DFT results

Cd2Ti2P3Cl3 (space group C2/m), at 1.5 GPa; PBE+D3(BJ); longest P–neighbour distance in the first coordination sphere 2.655 Å; relative volume change -3.728 %
manganese(III) phosphate (MnPO4) (space group Cmcm, No. 63), biaxially strained by -1% in the (001) plane; PBE; longest P–neighbour distance in the first coordination sphere 1.565 Å; strain along the (001) plane normal 0.772 %
TaNbP2 (space group Imm2, No. 44), biaxially strained by +1.6% in the (001) plane; PBE; longest P–neighbour distance in the first coordination sphere 2.569 Å; strain along the (001) plane normal -1.511 %
B6N5P (space group Cm, No. 8), biaxially strained by -1.2% in the (001) plane; PBE; longest P–neighbour distance in the first coordination sphere 1.841 Å; strain along the (001) plane normal 0.513 %
Sr2CP2Cl2 (space group C2/m, No. 12), biaxially strained by -1% in the (001) plane; PBE; longest P–neighbour distance in the first coordination sphere 1.644 Å; strain along the (001) plane normal 1.181 %
Ga3AlP3As (space group Cm, No. 8), biaxially strained by +1% in the (001) plane; PBE; longest P–neighbour distance in the first coordination sphere 2.415 Å; strain along the (001) plane normal -0.685 %
GaAl5P3Sb3 (space group Cm, No. 8), -2% strain applied along the [010] axis; LDA; longest P–neighbour distance in the first coordination sphere 2.458 Å; average strain perpendicular to the loading direction 0.524 %
Ga2NP (space group Cm), +0.5% uniaxial strain along [001]; PBEsol; longest P–neighbour distance in the first coordination sphere 2.357 Å; average strain perpendicular to the loading direction -0.119 %
In3PAsSb (space group Cm, No. 8), -1.5% strain applied along the [100] axis; r2SCAN; longest P–neighbour distance in the first coordination sphere 2.601 Å; average strain perpendicular to the loading direction 0.364 %
InGa4P5 (space group Imm2, No. 44), +4.5% strain applied along the [100] axis; PBE; longest P–neighbour distance in the first coordination sphere 2.563 Å; average strain perpendicular to the loading direction -0.999 %
Ta2AsP (space group Imm2, No. 44), biaxially strained by -2% in the (001) plane; r2SCAN; longest P–neighbour distance in the first coordination sphere 2.527 Å; strain along the (001) plane normal 2.005 %
ZnP2O6 (space group Cc), -0.5% uniaxial strain along [010]; PBEsol; longest P–neighbour distance in the first coordination sphere 1.616 Å; average strain perpendicular to the loading direction 0.106 %
phosphorus (P) (space group Cmce, No. 64), biaxially strained by +1.6% in the (010) plane; PBE+D3(BJ); longest P–neighbour distance in the first coordination sphere 2.251 Å; strain along the (010) plane normal -0.103 %
B4N2AsP (space group P1, No. 1), +2% strain applied along the [001] axis; PBEsol; longest P–neighbour distance in the first coordination sphere 2.013 Å; average strain perpendicular to the loading direction -0.759 %
GaAlPAs (space group Pmm2, No. 25), -1.6% strain applied along the [010] axis; PBEsol; longest P–neighbour distance in the first coordination sphere 2.378 Å; average strain perpendicular to the loading direction 0.393 %
CoWP (space group Pnma), +1% biaxial strain in the (001) plane; PBE; longest P–neighbour distance in the first coordination sphere 2.632 Å; strain along the (001) plane normal -0.801 %
In5P4As (space group Imm2, No. 44), -3% strain applied along the [010] axis; PBE; longest P–neighbour distance in the first coordination sphere 2.586 Å; average strain perpendicular to the loading direction 0.790 %
LiFePO4 (space group Pnma); PBEsol (remark: not the ground state); longest P–neighbour distance in the first coordination sphere 1.569 Å
LaMoP3 (space group Ama2, No. 40), at 1 GPa; PBEsol; longest P–neighbour distance in the first coordination sphere 2.511 Å; relative volume change -2.592 %
molybdenum diphosphide (MoP2) (space group C2/m, No. 12), +2% strain applied along the [010] axis; PBEsol; longest P–neighbour distance in the first coordination sphere 2.743 Å; average strain perpendicular to the loading direction -0.331 %
In3GaP3Sb (space group Pm, No. 6), +0.5% strain applied along the [010] axis; PBEsol; longest P–neighbour distance in the first coordination sphere 2.646 Å; average strain perpendicular to the loading direction -0.130 %
MnNiB2P2 (space group Pm, No. 6), biaxially strained by -1.2% in the (010) plane; PBEsol; longest P–neighbour distance in the first coordination sphere 2.396 Å; strain along the (010) plane normal 1.203 %
BiAlPAs (space group Pmm2), at 1 GPa; PBEsol; longest P–neighbour distance in the first coordination sphere 2.357 Å; relative volume change -1.692 %
Au4PbGeP4 (space group Amm2, No. 38), biaxially strained by +0.75% in the (010) plane; PBE; longest P–neighbour distance in the first coordination sphere 2.382 Å; strain along the (010) plane normal -0.508 %
Au2SiP2 (space group Cmcm, No. 63); r2SCAN; longest P–neighbour distance in the first coordination sphere 2.323 Å
In2Ga2PAs3 (space group Pm), -3.6% biaxial strain in the (001) plane; PBEsol; longest P–neighbour distance in the first coordination sphere 2.541 Å; strain along the (001) plane normal 2.639 %
In7P4As3 (space group Cm, No. 8), biaxially strained by -1.2% in the (001) plane; PBEsol; longest P–neighbour distance in the first coordination sphere 2.550 Å; strain along the (001) plane normal 0.867 %
Ta2Nb2AsP3 (space group C2), +1% uniaxial strain along [100]; r2SCAN; longest P–neighbour distance in the first coordination sphere 2.588 Å; average strain perpendicular to the loading direction -0.226 %
TaWMo2P4 (space group Amm2, No. 38), biaxially strained by +2% in the (001) plane; r2SCAN; longest P–neighbour distance in the first coordination sphere 2.534 Å; strain along the (001) plane normal -1.536 %
InGa3P3Sb (space group Pmm2, No. 25), -2.4% strain applied along the [100] axis; PBE; longest P–neighbour distance in the first coordination sphere 2.581 Å; average strain perpendicular to the loading direction 0.564 %
Ca3PSb (space group Pmm2), -2.25% biaxial strain in the (010) plane; PBEsol; longest P–neighbour distance in the first coordination sphere 2.847 Å; strain along the (010) plane normal 1.314 %
Ga6P5As (space group Pmm2, No. 25), biaxially strained by +0.8% in the (100) plane; PBE; longest P–neighbour distance in the first coordination sphere 2.408 Å; strain along the (100) plane normal -0.380 %